{"compound": "(100)-oriented monoclinic AlBP₂ surface", "space_group": "C2/m", "system": "t_film = 17.6 Å", "method": "DFT (PBEsol)", "E_vac − EF [eV]": 5.32}
{"compound": "(101̄0)-oriented trigonal MoN₂Ti surface", "space_group": "P3̄m1", "system": "t_film = 4.9 Å", "method": "DFT (PBE)", "E_vac − EF [eV]": 4.37}
{"compound": "(100)-oriented tetragonal ordered AlAs₀.₅Sb₀.₅ surface", "space_group": "P4̄m2", "system": "t_film = 6.4 Å", "method": "DFT (PBE)", "remark": "doubtful", "E_vac − EF [eV]": 4.91}
{"compound": "BiIn", "system": "(100) film, ca. 10 Å thick, outermost bismuth exchanged for antimony", "method": "DFT (PBE)", "E_vac − EF [eV]": 4.03}
{"compound": "(100)-oriented tetragonal GeSiW surface", "space_group": "I4mm", "system": "t_film = 6.5 Å", "method": "r2SCAN meta-GGA", "E_vac − EF [eV]": 4.93}
{"compound": "MnFeGe2", "space_group": "P21", "system": "(001) surface, 14.1 Å film", "method": "DFT (PBE)", "E_vac − EF [eV]": 4.42}
{"compound": "ordered W₀.₅Mo₀.₅Te₂", "system": "substitutional Ta impurity at the Mo site (Ta_Mo) in a sheet, with 16.7% tantalum", "method": "DFT (PBEsol)", "E_vac − EF [eV]": 4.62}
{"compound": "B2CTe", "space_group": "R3m", "system": "sheet, 4 layers", "method": "DFT (PBEsol)", "remark": "doubtful", "E_vac − EF [eV]": 3.18}